According to PBE0-D3(BJ), the gas-phase reaction SnH3(NCO) → SnH2 + HNCO (remark: not checked against measurements) has an enthalpy of activation, ΔH‡, at T = 298 K for one step of 202.2 kJ mol⁻¹ and an entropy of activation at 298 K and 1 bar (one step) of 0 J/(mol K).
According to PBE0-D3(BJ), the gas-phase reaction GeEtCl3 → GeHCl3 + C2H4 (remark: not checked against measurements) has an enthalpy of activation, ΔH‡, at T = 298 K for one step of 355.0 kJ mol⁻¹ and an entropy of activation at 298 K and 1 bar (one step) of -16 J/(mol K).
At the optB88-vdW//PBE0-D3(BJ) level, the gas-phase reaction Hf(CH3)2Cp2 → Hf(cyclo[CCHCHCHCH])(CH3)Cp + CH4 (remark: the same calculation in ωB97M-V missed its lab check on main-group barriers) shows a ΔH‡ at 298 K for one step of 227.8 kJ mol⁻¹.
According to ωB97M(2)//PBE0-D3(BJ), the gas-phase reaction Ti(NEtMe)4 + H2O → Ti(NEtMe)3(OH) + HNEtMe (remark: not checked against measurements; the barrier from the reactants' complex may be much higher) has a one-step activation enthalpy at 298 K relative to the separated reactants of 2.0 kJ mol⁻¹.